Task: estimate the HSE06 hybrid DFT result for Sc2HfIn3 (P4/mmm, tetragonal).
Answer: density of states within about 0.2 eV of the Fermi level 0.660 states/eV per atom

Task: estimate the HSE06 hybrid DFT result for MgTiRhGa (F-43m, cubic).
Answer: calculated smallest direct gap 1.858 eV and hole mass (harmonic mean over directions) 0.774 m_e

Q: What does rev-vdW-DF2 give for PbAg2SiS3Se (P1)?
A: The hole mass (harmonic mean over directions) is 0.555 m_e.

Task: estimate the DFT (PBEsol) result for NaBeAs (P4/nmm, tetragonal).
Answer: calculated smallest direct gap 1.316 eV

Q: What does SevenNet-0+D3(BJ) (machine-learned potential) give for Ba2Sr2P2O (I4/mmm, tetragonal) (-1% (001) biaxial strain)?
A: The volume is 27.4 Å³/atom.

Q: What does DFT (PBEsol) give for alpha-Sn (Fd-3m) (+1% biaxial strain in the (111) plane)?
A: The density of states within about 0.2 eV of the Fermi level is 0.080 states/eV per atom, the energy relative to the unstrained cell is 1.462 meV/atom and the mean in-plane stress, positive in tension is 0.800 GPa.

Q: What does r2SCAN meta-GGA give for C49 ZrSi2 (remark: without LO-TO splitting)?
A: The top optical phonon is 454 cm-1.

Q: What does HSE03 give for Ca5Pd (P-62m, hexagonal)?
A: The lowest optical phonon at the zone centre (negative if imaginary) is -47.18 cm⁻¹.

Task: estimate the MACE-MPA-0 (machine-learned potential) result for Mn2FeMoO6 (R3) (remark: doubtful: it relaxed to a cell whose proportions differ from the given one's by over 8%).
Answer: bulk modulus 108 GPa

Task: estimate the HSE06+D3(BJ) result for Au4H4Se3S (Cm, monoclinic).
Answer: hole mass (harmonic mean over directions) 0.358 m_e, shear modulus (Hill average) 4.23 GPa, Young's modulus (Hill average) 11.96 GPa, highest zone-centre vibration of the computed cell 2551 cm⁻¹ and Poisson's ratio (Hill average) 0.413

Task: estimate the PET-OMAD-S (machine-learned potential) result for V2AlC (R3m, rhombohedral) (remark: without LO-TO splitting).
Answer: top optical phonon 724 cm-1

Q: What does DFT (PBEsol) give for PbGeSeTe (R3m, rhombohedral) (remark: without LO-TO splitting)?
A: The top optical phonon is 154 cm-1.

Task: estimate the r2SCAN+rVV10 result for AuZn5 (P-62m, hexagonal) (-0.5% (0001) biaxial strain).
Answer: volume 14.2 Å³/atom

Task: estimate the r2SCAN meta-GGA result for Pt4Ge (Cmmm, orthorhombic).
Answer: volume 16.1 Å³/atom

Q: What does r2SCAN meta-GGA give for B4PAs2Sb (Pmm2, orthorhombic) (-0.5% (100) biaxial strain)?
A: The lowest optical phonon at the zone centre (negative if imaginary) is 126.1 cm⁻¹, the mean lattice thermal conductivity at 300 K is 223.7 W/(m K) and the mean lattice thermal conductivity at 300 K with a single isotope of each element is 264.8 W/(m K).

Task: estimate the PET-OMat-S (machine-learned potential) result for Mg3Y3PdSi2 (P-62m, hexagonal).
Answer: volume 21.5 Å³/atom

Q: What does DFT (PBEsol) give for YbNi2Si2 (I4/mmm, tetragonal) (+1.5% (100) biaxial strain) (remark: doubtful: two programs disagree under PBEsol)?
A: The density of states within about 0.2 eV of the Fermi level is 1.392 states/eV per atom.

Q: What does SevenNet-0 (machine-learned potential) give for Sr4SnGeO8 (C2/m)?
A: The shear modulus (Hill average) is 54.81 GPa, the Young's modulus (Hill average) is 140.5 GPa, the Poisson's ratio (Hill average) is 0.282, the longitudinal speed of sound in a polycrystal is 5.710 km/s, the transverse speed of sound in a polycrystal is 3.147 km/s and the elastic Debye temperature is 429.6 K.

Task: estimate the DFT (PBEsol) result for SrUO4 (R-3m).
Answer: calculated band gap 2.08 eV

Task: estimate the HSE06 hybrid DFT result for Ca2LaTaO6 (C2/m, monoclinic).
Answer: calculated smallest direct gap 4.830 eV

Q: What does DFT (PBEsol) give for Ca2BiI (R-3m, rhombohedral) (remark: doubtful)?
A: The static permittivity is 15.3.

Q: What does HSE06 hybrid DFT give for Ga3AlN3Sb (P3m1) (remark: without LO-TO splitting)?
A: The top optical phonon is 752 cm-1.

Q: What does LC-ωPBE give for Ga5P4Sb (I-4m2) (on the lattice of In5P4Sb)?
A: The calculated smallest direct gap is 4.727 eV.

Task: estimate the vdW-DF3-opt2 result for CuGaAl (F-43m, cubic).
Answer: energy of formation -0.15 eV/atom